{"formula": "antifluorite sodium oxide", "xc": "PBEsol", "a-axis length [Å]": 5.540, "mass density [g cm⁻³]": 2.421, "nearest-neighbor distance averaged over all atoms [Å]": 2.399, "distance from sodium to the closest atom in its first coordination shell [Å]": 2.399, "maximum distance from Na to its first-shell neighbors [Å]": 2.399, "lab value": "a = 5.561 Å (antifluorite), density 2.395 g/cm³"}